Computed values

1. β-PbF2 (111) surface, ligand transfer F* + AlCl(CH3)2 → Cl* + AlF(CH3)2, which hands Cl to a top Pb atom (originally bonded to 7 F), 1.35 nm^2 surface supercell: RPBE//r2SCAN+rVV10 (remark: not checked against measurements) energy of the lowest-energy bound state located relative to the separated reactants -1.43 eV
2. SnO2 (tetragonal, P42/mnm) with 4.17% Se occupancy of the Sn site (1.1×10²¹ cm⁻³), neutral dopants in a periodic supercell, undoped r2SCAN lattice parameters, without SOC: HSE06 on r2SCAN geometries (remark: not checked against measurements) computed bandgap of the undoped material 2.828 eV, computed minimum filled-to-empty band gap E_gap of the doped material across the Brillouin-zone sampling points 2.299 eV
3. GeTe (R3m), polar rhombohedral structure, in biaxial tension in (10-10), equal strains in the plane, free along its normal: RPBE (remark: past the first instability in r2SCAN) mean in-plane Cauchy stress at a biaxial strain of 6% 1.93 GPa, mean in-plane Cauchy stress at a biaxial strain of 8% 2.28 GPa, mean in-plane Cauchy stress at a biaxial strain of 10% 2.51 GPa, mean in-plane Cauchy stress at a biaxial strain of 12% 2.65 GPa, mean in-plane Cauchy stress at a biaxial strain of 14% 2.71 GPa, mean in-plane Cauchy stress at a biaxial strain of 16% 2.70 GPa
4. wurtzite AlN (P6_3mc), boron-on-aluminum substitution neighboring a boron-on-aluminum substitution (BAl–BAl), charge +1, C1 symmetry, local vibrational mode: the 2nd highest of 2: r2SCAN meta-GGA Δω_harm (¹¹B → ¹⁰B, both defect B atoms) 28.6 1/cm